Within rev-vdW-DF2//r2SCAN+rVV10, the reaction Ru(acac)2(CO)2 → Ru(acac)2(CO)* + CO* (Ru(acac)2(CO)2 = bis(acetylacetonato)dicarbonylruthenium) at a full inhibitor layer of aniline (bound by aniline → C6H6N* + ½ H2; 1.9 per nm²) on Ru(0001) (clean surface) (supercell area of 1.57 nm²) (remark: not checked against measurements) is found to have a transition-state energy (relative to the separated reactants) of -1.77 eV, an activation barrier (from the adsorbed state) of 0.18 eV, a shift of the transition-state energy by the inhibitor (inhibited less uninhibited surface, each at its best site) of 1.22 eV and a reaction energy (from the separated reactants to the adsorbed products) of -2.01 eV. CF3CCHC(CF3)O(ads) on Al-terminated CuAl2(001), θ phase was studied in optB88-vdW//rev-vdW-DF2 (remark: the same calculation in rev-vdW-DF2 missed its lab check; the surface itself rearranges; some starts fell apart, so it may be short-lived), where its formation energy (against H2O(g), CH4(g), HF(g) and H2(g)) equals 6.63 eV. thermal NbSi2 ALD on Si-terminated NbSi2(10-12) with Nb(N(CH3)2)5 as the niobium precursor and SiH3N(CH3)2 as the subsequent co-reactant (doses: 10 Pa for 2 s then 100 Pa for 10 s, with 5 s purges) was studied in a mean-field microkinetic model on r2SCAN+rVV10//rev-vdW-DF2 (worse than guessing on published processes) (remark: this model missed its lab check; growth from the precursor alone may be false; the model has no sink for the precursor's carbon, so any that stays limits growth; saturation is unsure, as dense layers rebuild the surface; no growth of NbSi2, with solid SiC favoured; that may be false, as this functional puts deposition too far uphill), where its net Nb growth per cycle (300 °C) equals 0.00 atoms/nm² and its net Si growth per cycle (300 °C) equals 0.00 atoms/nm². Hf-site As in ferroelectric orthorhombic hafnium oxide was studied in HSE06 hybrid DFT (remark: the host's gap may be too narrow; this method missed its lab check), where its transition level above valence band (+1/-1) equals 2.55 eV and its transition level below conduction band (+1/-1) equals 3.53 eV. Within CCSD(T)//ωB97X-D3(BJ), the oxidative addition Fe(CO)4(g) + H2(g) → FeH2(CO)4(g) (remark: the same calculation in ωB97M-V missed its lab check on transition metals' reaction enthalpies; a large T1 diagnostic) is found to have a reaction enthalpy at 298 K of -113.8 kJ/mol. Within r2SCAN meta-GGA, an In atom (bonded to 6 O at 2.03 to 2.38 Å) in amorphous In-Ga-Zn oxide (In:Ga:Zn = 3:2:1) (defect-free, quenched sample 2) (remark: such values missed their lab check, which had only other elements; a learned potential made the glass; the sign means little, as η is near 1) is found to have a quadrupole coupling C_Q of ¹¹⁵In of -279 MHz and a field-gradient asymmetry η of 0.96. An In atom (with a share of the trapped electrons; neighbours O at 2.10, 2.17, 2.25, 2.28 and 2.37 Å; nearest metal In at 2.94 Å; 5.31 Å from the defect) at interstitial H (charge -1; as a hydroxyl; nearest metals In at 2.5 Å, In at 2.5 Å, In at 2.6 Å, In at 2.8 Å and In at 2.8 Å) in amorphous In2O3 was studied in HSE06 on r2SCAN geometries (remark: such values missed their lab check, which had only other elements; a learned potential made the glass; it may ionize in a larger cell; metals trap two of the electrons, and in HSE06 such forms are almost never as stable as charge +1; includes a lasting rearrangement of the glass), where its quadrupole coupling C_Q of ¹¹⁵In equals 232 MHz and its field-gradient asymmetry η equals 0.60. The reaction Si-H* + PH3 → Si-PH2* + H2 on Si(100)-(2×1):H with one H per dimer atom (1.18 nm² slab cell, gas phase at 10 Pa) was studied in transition-state theory on ωB97M-V//r2SCAN+rVV10 (remark: r2SCAN+rVV10 missed its lab check on sticking probabilities; with estimated vibrations), where its log10 of the rate constant of the reaction from the adsorbed state in s⁻¹ (250 °C) equals -12.8. ReSiTa [#189] (relaxed using the r2SCAN functional) was studied in PBEsol + Boltzmann transport with a constant mean free path (remark: not checked against measurements), where its transverse orbital magnetoresistance Δρ/ρ (averaged over three axes, with field times mean free path at 100 T nm) equals 2.0 %, its transverse orbital magnetoresistance Δρ/ρ (averaged over three axes, with field times mean free path at 1000 T nm) equals 45 %, its longitudinal orbital magnetoresistance Δρ/ρ (averaged over three axes, with field times mean free path at 100 T nm) equals 0.93 % and its longitudinal orbital magnetoresistance Δρ/ρ (averaged over three axes, with field times mean free path at 1000 T nm) equals 16 %. An O atom (bonded to 1 In and 1 Ga; to 1 In, 1 Ga and 1 Zn without the defect; 2.29 Å from the defect) at an O vacancy (charge +2; the missing O was bonded to 2 In, 1 Ga and 1 Zn; nearest metals In at 2.0 Å, Zn at 2.3 Å, Ga at 2.3 Å, In at 2.7 Å and In at 3.4 Å) in a-InGaZnO (In:Ga:Zn = 4:2:3) was studied in r2SCAN meta-GGA (remark: not checked against measurements; a learned potential made the glass; the structure isn't a minimum in HSE06; without the cell's charged background, about 0.2 eV higher per unit of positive charge; with the core hole its sign may differ), where its initial-state O 1s binding-energy shift (relative to its element's mean in the defect-free film) equals 0.24 eV and its initial-state O 1s binding-energy shift (relative to the same atom without the defect) equals 0.49 eV. layered hexagonal AlN alloyed with Mg and Ti (8.33% and 8.33% of the cation sublattice, respectively), flat layers imposed (fully relaxed Al40Mg4Ti4N48 supercell, one special quasi-random structure) was studied in r2SCAN meta-GGA (remark: not checked against measurements), where its lattice constant a equals 3.329 Å and its lattice constant c equals 4.171 Å. the gas-phase reaction Al(CH3CH(CH3)O)(CH3)2 + SiH(NH2)3 → AlH(CH3CH(CH3)O)(CH3) + Si(CH3)(NH2)3 (second reactant: a molecular model of a hydride on nitride; surface modeled: silicon nitride) was studied in transition-state theory with Eckart tunneling on r2SCAN-D4//ωB97X-D3(BJ) (remark: not checked against measurements; the pair has a much lower bound form, so the molecule may stay on the site instead; another of the model's groups binds in the highest saddle, which may lie too low), where its log10 of the rate constant in cm³ molecule⁻¹ s⁻¹ (100 °C, high-pressure limit) equals -23.2, its log10 of the rate constant in cm³ molecule⁻¹ s⁻¹ (200 °C, high-pressure limit) equals -22.1, its log10 of the rate constant in cm³ molecule⁻¹ s⁻¹ (300 °C, high-pressure limit) equals -21.3 and its log10 of the rate constant in cm³ molecule⁻¹ s⁻¹ (400 °C, high-pressure limit) equals -20.8. Within r2SCAN+rVV10, pyridine adsorbed on amorphous TiO2 with 4.1 OH per nm² (1.46 nm² cell) (remark: not checked against measurements; one patch of a glass that a learned potential made) is found to have a molecular adsorption energy (negative if bound) of -1.39 eV. wurtzite AlN with Ca on 12.5% of the cation sites and compensating vacancies on 4.17% of the N sites (fully relaxed Al42Ca6N46 supercell, one special quasi-random structure) was studied in r2SCAN+rVV10, where its mean Born effective charge of Al (perpendicular to c) equals 2.52 e, its mean Born effective charge of Al (along c) equals 2.67 e, its mean Born effective charge of Ca (perpendicular to c) equals 2.28 e, its mean Born effective charge of Ca (along c) equals 2.41 e, its mean Born effective charge of N (perpendicular to c) equals -2.60 e and its mean Born effective charge of N (along c) equals -2.75 e. Within r2SCAN+rVV10//rev-vdW-DF2, the reaction Si2* → 2 Si* on Si-terminated PtSi(011) (axes b < a < c) (remark: the same calculation in rev-vdW-DF2 missed its lab check) is found to have an activation barrier from the adsorbed reactant of 0.58 eV. Within RPBE on rescaled r2SCAN geometries, a free-standing (110) nanofilm (thickness 2.96 nm) of AlIr [#221] (conduction along [001] at 300 K, 14 atomic planes thick) (remark: not checked against measurements) is found to have a ballistic conductance per width (Fermi level shifted by -0.2 eV) of 17.8 G₀/nm, a ballistic conductance per width (Fermi level shifted by -0.1 eV) of 16.6 G₀/nm, a ballistic conductance per width (Fermi level shifted by +0.1 eV) of 16.0 G₀/nm and a ballistic conductance per width (Fermi level shifted by +0.2 eV) of 18.0 G₀/nm. Within r2SCAN+rVV10, polar orthorhombic ZrO2 containing Si on 12.5% of the cation sites in a planar arrangement, adjacent cation planes normal to the a axis being filled in turn (unstrained Zr28Si4O64 supercell) is found to have a mean Born effective charge of Si of 4.24 e, a mean Born effective charge of Zr of 5.33 e and a mean Born effective charge of O of -2.60 e. Cl substituting for Rh at the Σ3 (112)[1-10] symmetric tilt grain boundary in CsCl-type RhAl (one solute atom per 0.87 nm²) was studied in DFT (PBEsol) (remark: not checked against measurements), where its segregation energy from a substitutional site in bulk RhAl (negative if bound) (most stable site) equals -1.49 eV. A vacancy of Ga in beta-Ga2O3 [C2/m] (charge -2, spin 1/2, on the Ga site with 4 O at a mean 1.84 Å, about Cs symmetry, nucleus: Ga with 4 O at 1.82 to 1.87 Å, 3.26 Å from the atom with the most spin, mean of 2 alike) was studied in HSE06 hybrid DFT (remark: the state is in doubt; the isotropic part lacks core polarization), where its isotropic ⁶⁹Ga hyperfine coupling a equals -3.13 MHz and its axial ⁶⁹Ga hyperfine coupling b (A∥ = a + 2b) equals 0.42 MHz. Within optB88-vdW//rev-vdW-DF2, the SiH2I2/TiSi(210) adsorption system (Si-terminated surface, crystal axes chosen so that b < c < a) (remark: the same calculation in rev-vdW-DF2 missed its lab check on binding energies; some starts fell apart, so it may be short-lived) is found to have a harmonic free energy of adsorption at 10 Pa (200 °C) of -0.71 eV, a harmonic free energy of adsorption at 10 Pa (300 °C) of -0.45 eV and a harmonic free energy of adsorption at 10 Pa (400 °C) of -0.19 eV. H3PO4 attack on a Ti(OH)3-OTi(OH)3 cluster representing TiO2 with Ti–O bond rupture in aqueous medium (1 M etchant, 3 more waters treated explicitly, bond from the metal to the incoming group forms first) was studied in B3LYP-D4/C-PCM (remark: this method missed its lab check; rough, as its top isn't a saddle; B3LYP-D4 and ωB97M-V disagree, so the saddle may be misplaced; the metal has fewer neighbors than in many solids, so may react far more easily than its film; the metal may hold too few waters; ωB97M-V's barriers on metals are below measured ones; forms with a further bridge, which can be much lower, were left out), where its Gibbs energy rise at 25 °C (between the two points that set ωB97M-V's barrier) equals 16.8 kJ/mol. A pair made of C-site N and a C vacancy in 3C-silicon carbide [#216] (3C polytype, charge 0, spin 1/2, about Cs symmetry, nucleus: Si with 2 C at 2.01 to 2.02 Å and 3 Si at 2.37 to 2.64 Å, 2.63 Å from the atom with the most spin) was studied in PBEsol on HSE06 geometries, where its net spin on the atom (in its Voronoi cell) equals 0.102 electrons. the gas-phase reaction Ga(allyl)3 → Ga(allyl)2 + allyl was studied in a collision-limit estimate on PBE0-D3(BJ) (remark: not checked against measurements), where its log10 of an upper bound on the high-pressure rate constant in s⁻¹ (200 °C) equals -5.6, its log10 of an upper bound on the high-pressure rate constant in s⁻¹ (300 °C) equals -1.3 and its log10 of an upper bound on the high-pressure rate constant in s⁻¹ (400 °C) equals 1.8. Within rev-vdW-DF2, solid Zr(C8H16NO)4 (C8H16NO has SMILES CC(C)N=C([O-])C(C)(C)C) (molecular crystal, space group Cc, 2 formula units per primitive cell) (remark: this method missed its lab check on differences between like compounds; this functional's sublimation energies depend on the pseudopotentials) is found to have a static sublimation energy (no vibrations) of 162.5 kJ/mol, a sublimation enthalpy at 298 K of 159.1 kJ/mol, an energy to separate the crystal into unrelaxed molecules of 168.7 kJ/mol and an energy change of a free molecule on relaxing from its shape in the crystal of -6.3 kJ/mol. Within ωB97M-V//ωB97X-D3(BJ), gaseous MoBr4 (name: molybdenum tetrabromide) is found to have a ground-state spin multiplicity of 3. Within LAK on r2SCAN geometries, an O atom (bonded to 1 In and 3 Zn at 1.95 to 2.14 Å) in amorphous In-Zn-O with In:Zn = 1:3 (undefected host, quenched structure no. 4) (remark: such values missed their lab check; a learned potential made the glass) is found to have a quadrupole coupling C_Q of ¹⁷O of 2.99 MHz. the gas-phase dissociative electron attachment e⁻ + PdCl2(PMe3) → PdCl2⁻ + PMe3 was studied in ωB97M-V//ωB97X-D3(BJ) (remark: not checked against measurements; far from the other functionals), where its thermochemical threshold energy at 0 K equals -1.18 eV. Within ωB97X-D3(BJ), gaseous B(O)Me (name: methyloxoboron) is found to have a zero-point energy of 1.187 eV, a lowest harmonic wavenumber of 364 cm-1 and a highest harmonic wavenumber of 3162 cm-1. The reaction Al* + MoF6(g) → [1 Mo in Al's place, with 3 F adsorbed]* + AlF3(g) at a top Al atom (originally bonded to 3 O) on bare amorphous Al2O3 (1.11 nm² cell) was studied in ωB97M-V//r2SCAN+rVV10 (remark: not checked against measurements; one patch of a glass that a learned potential made), where its reaction energy of the conversion equals -3.94 eV. A surface O atom (bonded to 2 Si; 1.5 Å below the surface's top heavy atom; one of 7 alike) of (0001)-oriented crystalline SiO2 (α-quartz) with 9.7 geminal surface hydroxyls per nm² was studied in HSE06 ΔSCF on r2SCAN+rVV10 geometries (remark: its lab check passed, but had no case like this), where its core-level O 1s binding energy (from the vacuum level, calibrated to one measured line) equals 538.14 eV and its core-level O 1s binding-energy shift (relative to the substrate's own line) equals 0.16 eV. A surface Co atom (bonded to 7 Si, and to C of the adsorbate; 0.3 Å below the adsorbate-free surface's top heavy atom) beside reacted W(CO)6 (split into C5O5W (on Co and Si) and CO (on Co)) on adsorbate-free (111) surface of CoSi2 with Si/Co/Si as its top three atomic layers (θ = 0.91 nm⁻²) was studied in RPBE ΔSCF on r2SCAN+rVV10 geometries (remark: its lab check passed, but had no case like this; its calibration, in a metal, may not carry over; other products may be lower), where its core-level Co 2p3/2 binding energy (from the Fermi level, calibrated to one measured line) equals 779.11 eV. Within a collision-limit estimate on ωB97M(2)//PBE0-D3(BJ), the gas-phase reaction FeCl → Fe + Cl (remark: not checked against measurements; a ground state's spin is unsure) is found to have a log10 of an upper bound on the high-pressure rate constant in s⁻¹ (200 °C) of -22.8, a log10 of an upper bound on the high-pressure rate constant in s⁻¹ (300 °C) of -16.2 and a log10 of an upper bound on the high-pressure rate constant in s⁻¹ (400 °C) of -11.6.